First-principles data

Ti2Ni-type Hf$_2$Co | DFT (r2SCAN) | bulk modulus B$_0$: 142 GPa
monoclinic V-Rh-Pd compound V$_2$RhPd$_6$ in C2/m | DFT (r2SCAN) | bulk modulus B$_0$: 185 GPa
La4Ag3In in R-3m | DFT (r2SCAN) | bulk modulus B$_0$: 53 GPa
tetragonal EuCuSF in P4/nmm | DFT (r2SCAN) | bulk modulus B$_0$: 77 GPa
orthorhombic Sc-Mg-In compound Sc$_6$MgIn$_5$ in Immm | DFT (r2SCAN) | bulk modulus B$_0$: 70 GPa
Ni2In3 in P-3m1 | DFT (r2SCAN) | bulk modulus B$_0$: 110 GPa
BaIrAl2 in R-3m | DFT (r2SCAN) | bulk modulus B$_0$: 70 GPa
monoclinic ordered Sr$_3$Sb$_{1.5}$P$_{0.5}$ in P2$_1$/c | r²SCAN+rVV10 | bulk modulus B$_0$: 32 GPa
monoclinic Na$_2$MoO$_2$F$_4$ in P2$_1$/c | DFT (r2SCAN) | bulk modulus B$_0$: 27 GPa
tetragonal calcium platinum silicide (CaPtSi$_3$) in I4mm | DFT (r2SCAN) | bulk modulus B$_0$: 112 GPa
tetragonal Nb-Fe-Bi compound Nb$_4$FeBi$_2$ in I4/mcm | DFT (r2SCAN) | bulk modulus B$_0$: 110 GPa
Ti5NbIr2 in P-4m2 | DFT (r2SCAN) | bulk modulus B$_0$: 186 GPa